Calculated properties

Task: estimate the r2SCAN ΔSCF on r2SCAN+rVV10 geometries result for a surface W atom (bonded to H and 10 W, and to C of the adsorbate; level with the adsorbate-free surface's top heavy atom; one of 3 alike) beside reacted Pt(MeCp)Me3 (split into C8H13Pt (on W) and CH3 (on W)) on bare W(110) (coverage 0.88 per nm²) (remark: its lab check passed, but had no case like this; other products may be lower).
Answer: W 4f7/2 binding energy (referenced to the Fermi level, calibrated to one measured line) 31.20 eV, W 4f7/2 binding energy shift relative to the substrate peak -0.20 eV, W 4f7/2 CLS in the initial-state approximation, relative to the substrate peak -0.07 eV and screening component of the substrate-referenced tungsten 4f7/2 binding-energy shift -0.13 eV

Q: What does r²SCAN give for an O atom (bonded to 3 In and 1 Zn; 2.14 Å from the defect) at interstitial H (charge +1; as a hydroxyl; nearest metals Zn at 2.7 Å, In at 2.7 Å, In at 2.9 Å, Zn at 3.0 Å and In at 3.2 Å) in amorphous InZnO_x (In/Zn = 2/1) (remark: such values missed their lab check; a learned potential made the glass)?
A: The NQCC C_Q for ¹⁷O is 3.76 MHz and the electric field gradient asymmetry parameter is 0.68.

Q: What does HSE06 on r2SCAN geometries give for an O atom (bonded to 2 In and 2 Zn; 3.31 Å from the defect) at interstitial H (charge -1; as a hydroxyl; nearest metals Zn at 2.4 Å, In at 2.6 Å, In at 2.6 Å, In at 3.0 Å and In at 3.0 Å) in amorphous phase of In-Ga-Zn-O with 4:2:3 cation stoichiometry (remark: such values missed their lab check; a learned potential made the glass; it may ionize in a larger cell; metals trap two of the electrons, and in HSE06 such forms are almost never as stable as charge +1; includes a lasting rearrangement of the glass)?
A: The NQCC C_Q for ¹⁷O is -2.74 MHz.

Task: estimate the PBEsol ΔSCF on HSE06 geometries result for a Si atom (bonded to 4 O at 1.61 to 1.65 Å; 4.7 Å from the defect's centre; 4.1 Å into the amorphous SiO2 from the interface) at a Si dangling bond (backed by three O) (charge 0; spin moment 1 μB; 3.5 Å into the amorphous SiO2 from the interface) in a stack of model structure 2 for the SiO2-on-Si(110) system (remark: atoms' shifts narrowly missed their lab check; one small model of the interface; the frozen core made Si's shifts 12% too large in test molecules; includes this model's interface dipole).
Answer: initial-state component of the Si 2p binding-energy shift, referenced to the average peak position inside the pristine silicon 1.66 eV and contribution of final-state effects to ΔE_B(Si 2p), measured from the mean E_B inside the Si without the defect 2.25 eV

Task: estimate the optB86b-vdW result for monolayer H-MoTe2 on a polar monolayer of CuInP2S6 (√3×√3 on 1×1 cells, rotated by 30°, the polar layer strained to fit, the polar layer's dipole towards H-MoTe2, which lies on its side with the Cu) (remark: not checked against measurements).
Answer: valence band offset (H-MoTe2's edge minus the polar layer's) 0.864 eV, valence band edge of H-MoTe2 relative to the vacuum below the polar layer -5.602 eV, conduction band offset (H-MoTe2's edge minus the polar layer's) 0.194 eV and conduction band edge of H-MoTe2 relative to the vacuum below the polar layer -4.442 eV

Task: estimate the ωB97M-V/SMD//B3LYP-D4 with no outer waters result for the aqueous complexation of [Fe(H2O)6]³⁺ with the dianion C2O4²⁻ yielding [Fe(C2O4)(H2O)4]⁺ plus 2 H2O (ligand, in any protonation state: oxalate) (remark: this method missed its lab check; the method's mean absolute error on like measurements is 8.1 log units).
Answer: lg K for complex formation at 25 °C 26.3 and standard Gibbs energy of reaction (Δ_rG°) at 25 °C -150.0 kJ/mol

Task: estimate the r2SCAN on r2SCAN+rVV10 geometries result for a Ti atom (in Cl3Ti; bonded to 3 Cl, and to 2 O of the surface) of reacted TiCl4 (split into Cl3Ti (on Al and O) and Cl (on Al)) on bare a-Al2O3 surface (areal coverage of 0.90 per square nanometer) (remark: one small patch, and a learned potential made the glass; other products may be lower).
Answer: net Bader charge of the titanium atom in the ground state 2.10 e

Task: estimate the r2SCAN+rVV10 result for Al adatom on a freestanding 2H-MoS2 monolayer (remark: depends on the cell's size; a carrier spreads over the cell; such values missed their lab check).
Answer: (+1/0) thermodynamic transition level above the valence band edge 1.33 eV, (+1/0) thermodynamic transition level below the conduction band edge 0.43 eV and ε(+1/0) vs. vacuum -4.83 eV

Q: What does ωB97M-V/SMD//B3LYP-D4 give for the first intermediate in the aqueous cleavage of the Si-N bond of Si(NH2)2F-NH2 (a cluster model of silicon nitride) by HF with H3O⁺ (3 further explicit waters, etchant at 1 mol/L, its parts already together, associative path; at this point: adduct)?
A: The WBI(Si–N_leaving) is 0.82, the IAO-derived charge of the silicon center is 1.91 e and the IAO partial charge of the leaving nitrogen atom is -1.03 e.

Task: estimate the rev-vdW-DF2//r2SCAN+rVV10 result for HfI4 adsorbed on a full inhibitor layer of acetic acid (bound by AcOH → C2H3O2* + ½ H2; 7.6 per nm²) on Ru (0001), bare (1.57 nm² supercell) (remark: not checked against measurements).
Answer: adsorption energy for molecular (undissociated) adsorption, negative if favourable -0.42 eV

Q: What does B2GP-PLYP-D3(BJ)//ωB97X-D3(BJ) give for gaseous AlH(OH2) (name: aquahydridoaluminium) (remark: not checked against measurements; a structure keeps a stray imaginary mode)?
A: The VIE is 6.99 eV, the IP_ad is 6.70 eV and the adiabatic EA (anion relaxes to weakly associated fragments) is 0.17 eV.

Q: What does transition-state theory on rev-vdW-DF2//r2SCAN+rVV10 give for the reaction O-H* + HfCl4 → O-HfCl3* + HCl at a full inhibitor layer of acetylacetone (enol) (bound by Hacac + OH* → C5H7O2* + H2O; 3.1 per nm²), less one molecule per cell, on amorphous Ta2O5 with 4.7 OH/nm² (1.27 nm² supercell, gas pressure 10 Pa) (remark: not checked against measurements; from a constrained structure, not a true saddle; one patch of a glass that a learned potential made; the slab has a lower form; with estimated vibrations)?
A: The log10 of the net turnover frequency in s⁻¹ at 150 °C, neglecting competing reactions is 4.0, the log10 of the net turnover frequency in s⁻¹ at 250 °C, neglecting competing reactions is 4.1 and the log10 of the net turnover frequency in s⁻¹ at 350 °C, neglecting competing reactions is 4.1.